Computed values

At the r2SCAN level, monoclinic NaSrAmWO6 (space group Cm, No. 8) shows a CBM effective mass of 9.00 m₀. According to r2SCAN, Hf4Fe3Cu (space group P4/mmm) has a R(450 nm) of 46 %, a R(550 nm) of 47 %, a R(633 nm) of 47 % and a R(650 nm) of 47 %. At the r2SCAN level, orthorhombic LaCu2Sb2 (space group Cmcm, No. 63) shows a volumetric mass density of 7.54 g/cm^3. According to r²SCAN+rVV10, monoclinic K2CdBiH (space group P21/m, No. 11) has an enthalpy of formation of -0.4 eV per atom. At the r²SCAN+rVV10 level, C12H28O4P2S4 (space group P-1) shows a mean atoms-in-molecules (AIM) basin volume for C of 8.9 Å^3, a mean atoms-in-molecules (AIM) basin volume for H of 7.0 Å^3, a mean atoms-in-molecules (AIM) basin volume for P of 5.6 Å^3, a mean atoms-in-molecules (AIM) basin volume for O of 14.5 Å^3 and a mean atoms-in-molecules (AIM) basin volume for S of 31.5 Å^3. According to r2SCAN, triclinic PbHg2O2(SO4) (space group P-1, No. 2) has a NN S–O separation of 1.48 Å, a NN Hg–O separation of 2.01 Å and a NN Pb–O separation of 2.45 Å. According to r2SCAN, orthorhombic YZrGe4 (space group Amm2, No. 38) has a germanium 4p occupation number per atom of 2.7 and a mean energy of the filled germanium 4p states measured from the Fermi level of -3.03 eV. According to r2SCAN, orthorhombic La2Ir5Zn5 (space group Pmmm, No. 47) has a product of resistivity and electron mean free path along the least favourable axis of 24.9 ×10⁻¹⁶ Ω m². At the r2SCAN level, tetragonal Y2InAl2 (space group P4/mbm, No. 127) shows an ε_1 at 633 nm of 0.76 and an imaginary part of the dielectric constant at a wavelength of 633 nm of 22. At the HSE06 level, monoclinic Mg(VO)2(PO4)2 (space group P21/c, No. 14) shows a calculated electronic band gap of 3.4 eV. According to r²SCAN+rVV10, monoclinic La6SiSb2Se3 (space group C2/m, No. 12) has a calculated SOC-corrected band gap of 0.00 eV. At the r²SCAN+U level, K2VW3O12 (space group C2/m) shows a magnitude of m_s(V) with SOC of 0.78 Bohr magnetons.